- 4H-SiC (P63mc), As on Si's site, 4H polytype, quasi-cubic (k) Si site, charge +1, no free-carrier scattering, averaged over directions: PBEsol (partly with r²SCAN force constants) + T-matrix and Boltzmann transport (remark: the same calculation in r2SCAN missed its lab check on dopants that give free carriers; the defect's scattering is probably a little low) threshold defect concentration (lowering the lattice thermal conductivity at 300 K by 10%) 6.2e+18 cm⁻³, threshold defect concentration (lowering the lattice thermal conductivity at 300 K by 50%) 1.1e+20 cm⁻³